First-principles data

| compound | symmetry | method | G [GPa] | elastic modulus [GPa] |
|---|---|---|---|---|
| cubic AlFe$_{4}$Ge | F$\bar{4}$3m | r2SCAN | 64 | 162 |
| orthorhombic AsCuSe | Pmn2$_{1}$ | r2SCAN | 22 | 61 |
| monoclinic Ag$_{2}$S$_{3}$Te | Cc | r2SCAN+rVV10 | 12 | 32 |
| tetragonal C$_{4}$O$_{4}$Sr | I4/mcm | r2SCAN+rVV10 | 31 | 80 |
| trigonal AlInN$_{2}$Ti$_{4}$ | P$\bar{3}$m1 | r2SCAN+rVV10 | 119 | 288 |
| trigonal Mg$_{2}$Ni$_{2}$O$_{9}$Ta$_{2}$ | P$\bar{3}$c1 | r2SCAN+U | 83 | 215 |
| rhombohedral BiLuO$_{2}$ | R$\bar{3}$m | r2SCAN | 46 | 122 |
| orthorhombic Mg$_{3}$MnTe$_{4}$ | Pmm2 | r2SCAN | 13 | 36 |
| tetragonal BaLa$_{2}$O$_{5}$Pt | P4/mbm | r2SCAN | 50 | 133 |
| monoclinic In$_{2}$O$_{7}$Ti$_{2}$ | C2/m | r2SCAN | 46 | 124 |
| La2FeCrO6 | P21/c | r2SCAN+U | 91 | 234 |
| trigonal Cl$_{6}$Li$_{2}$Te | P$\bar{3}$1m | r2SCAN+rVV10 | 10 | 25 |
| trigonal In$_{2}$Mg$_{2}$Se$_{5}$ | P$\bar{3}$m1 | r2SCAN | 15 | 37 |
| hexagonal NPdV$_{2}$ | P6$_{3}$/mmc | r2SCAN | 104 | 272 |
| Y2SiTe | I41/amd | r2SCAN+rVV10 | 43 | 106 |
| tetragonal CaSr$_{4}$Te$_{5}$ | I4/m | r2SCAN+rVV10 | 24 | 59 |